Calculated properties

## gas-phase oxidative addition TaHCp2 + N2H4 → TaH(NH2)2Cp2
ωB97X-D3(BJ) results
charge on the tantalum centre in the product by Hirshfeld partitioning: 0.50 e